Simulation summary

formula  symmetry  functional  result
Mg₂CdPCl₃  No. 123  PBE  ρ 3.228 g/cm3; avg. NN distance rNN 2.619 Å; a-axis lattice constant 5.429 Å; lattice constant c 5.207 Å; average distance from the P site to its 6 nearest neighbors 2.678 Å
magnesium sulfide (MgS)  No. 186  PBE0  computed Eg (direct) 5.111 eV